Simulation summary

Formula; Space group; Case; Theory; Remark; Result
C10H18O4Sn2; P-1; (100) surface, ending in H (out of H3C2O2) over H2C (out of H3C), H, C, Sn, 2 H, H (out of H3C), H4O, C, H3C, H2C2O2 (out of H3C2O2) and C, from the bulk band edges; HSE06; -; ionization potential 5.9 eV
trigonal silica; P3₂21, trigonal; Ga diffusing interstitially, α-quartz, singly positive; r2SCAN; -; "migration barrier (along [0 0 1]) 0.11 eV; upper bound on the migration barrier (in all three dimensions) 1.06 eV"
orthorhombic YBO₂Se; Cmc2₁, orthorhombic; Cr substituting for Y; r²SCAN with HSE06 band edges; further charges may be stable; "transition level above valence band (0/-1) 1.72 eV; transition level below conduction band (0/-1) 1.56 eV; transition level above valence band (-1/-2) 3.21 eV; transition level below conduction band (-1/-2) 0.07 eV"
cubic yttrium sesquicarbide; I-43d, cubic; neutral Y vacancy, Y-rich; r2SCAN; -; defect formation energy 2.9 eV